Calculated properties

tetragonal Ni-Cu-Zn-Al compound NiCuZnAl in P4mm, #99, V_Zn^{×} center, 32-atom cell
functional: r2SCAN meta-GGA
D(E) averaged from about 0.4 eV below to about 0.4 eV above EF: 0.359 states/eV per atom

CaRu2GeAs in I4mm, (100) surface, 4.2 Å film
functional: r2SCAN meta-GGA
theoretical band gap Eg: 0.00 eV

(110) tetragonal Ti-Fe-Pd compound Ti3Fe2Pd surface in P4/mmm, #123, 10.1 Å film
functional: TM
D(E) averaged from about 0.2 eV below to about 0.2 eV above EF: 0.762 states/eV per atom

monoclinic HgC4N2H4Br2 in C2/m, #12, V_C^{×} center, 26-atom cell
functional: mTASK
remark: doubtful: the cell's symmetry or starting geometry may have kept it from a lower structure
total spin magnetic moment of the cell: 2.001 μ_B

(010) orthorhombic Mg-La-Au-Sn compound Mg2La3Au3Sn surface in Amm2, #38, 6.5 Å film
functional: r2SCAN+SOC
D(E) averaged from about 0.2 eV below to about 0.2 eV above EF: 0.900 states/eV per atom

cubic Nb-In compound Nb3In in Pm-3n, #223, Mn_In center, 1 in 8
functional: DFT (PBEsol)
remark: doubtful
ΔE_sub: -0.08 eV

BeGeAs2 in I-42d, (110) surface, 7.6 Å film
functional: DFT (PBEsol)
ionization potential (IP): 5.04 eV

Ba2CuN2 in I4/mmm, (100) surface, 8.0 Å film
functional: DFT-LDA
remark: doubtful: it includes the strain energy of another functional's geometry
E_surf: 0.81 J/m²

ScRuCo2C in P4/mmm
functional: r2SCAN meta-GGA
a-axis length: 3.844 Å
cell length c: 4.024 Å
theoretical density: 7.704 g cm⁻³
avg. NN distance rNN: 2.099 Å
average nearest-neighbor distance around Ru (CN = 2): 2.012 Å

(101) tetragonal Sc-Zr-Cu compound Sc4ZrCu5 surface in P4/mmm, #123, 12.6 Å film
functional: HSE06 hybrid DFT
D(E) averaged from about 0.2 eV below to about 0.2 eV above EF: 0.546 states/eV per atom

tetragonal Ga2Al3N4P in I-4m2, #119
functional: HSE06 hybrid DFT
theoretical maximum gap around the Fermi energy: 0.788 eV
theoretical gap between the highest occupied and lowest unoccupied levels: 0.788 eV

(100) orthorhombic Co-Ni-Cu compound CoNi3Cu2 surface in Pmn21, #31, 4.9 Å film
functional: DFT (PBEsol)
D(E) averaged from about 0.2 eV below to about 0.2 eV above EF: 1.411 states/eV per atom
spin polarization near EF: -73.12 %
maximum spin magnetic moment on a single atom: 1.958 μ_B